- NaAuICl (R3m): PBEsol density 4.636 g/cm^3, mean distance to the closest neighbouring atom 2.479 Å, a 4.535 Å, c lattice constant 23.06 Å, average distance from the Na site to its 6 nearest neighbors 3.008 Å
- SrRhSi (#129): PBEsol density 5.163 g/cm^3, mean distance to the closest neighbouring atom 2.649 Å, a 4.059 Å, c lattice constant 8.536 Å, average distance from the Sr site to its 14 nearest neighbors 3.615 Å
- Ba3SrBi2O (#71): HSE06 density 6.189 g/cm^3, mean distance to the closest neighbouring atom 3.030 Å, a 5.175 Å, b 5.249 Å, c lattice constant 18.44 Å, average Ba nearest-neighbor distance 2.939 Å
- LuCuIn3 (#107): r²SCAN density 8.719 g/cm^3, mean distance to the closest neighbouring atom 2.681 Å, a 4.302 Å, c lattice constant 12.00 Å, average distance from the Lu site to its 16 nearest neighbors 3.490 Å
- GaHBr (#12): PBEsol density 3.233 g/cm^3, mean distance to the closest neighbouring atom 2.109 Å, a 17.26 Å, b 4.276 Å, c lattice constant 4.329 Å, interaxial angle β in the conventional cell 104.5 degrees
- ZnHg4S4Te (I-4): r²SCAN density 7.145 g/cm^3, mean distance to the closest neighbouring atom 2.480 Å, a 9.371 Å, c lattice constant 5.947 Å, average distance from the Hg site to its 4 nearest neighbors 2.637 Å
- Cs4BeSb2 (#166): r²SCAN density 3.645 g/cm^3, mean distance to the closest neighbouring atom 3.180 Å, a 6.473 Å, c lattice constant 29.53 Å, average distance from the Sb site to the atoms in its nearest-neighbour shell 2.279 Å
- Ti3NbPdPt (I4/mmm): r²SCAN density 9.248 g/cm^3, mean distance to the closest neighbouring atom 2.734 Å, a 4.565 Å, c lattice constant 18.54 Å, average distance from Pd to its 14 nearest neighbors 2.929 Å, average distance from Pt to its 14 nearest neighbors 2.934 Å